DFT results

We ran Stillinger-Weber (force field) on Cd5S2Se3 (R3m) (-0.5% biaxial strain in the (0001) plane) (remark: without LO-TO splitting) and found that its highest optical phonon frequency at Γ is 369 cm^-1. When cubic Rb2AgAlBr6 (Fm-3m, no. 225) is calculated with r2SCAN meta-GGA (remark: without LO-TO splitting), the highest optical phonon frequency at Γ is 266 cm^-1.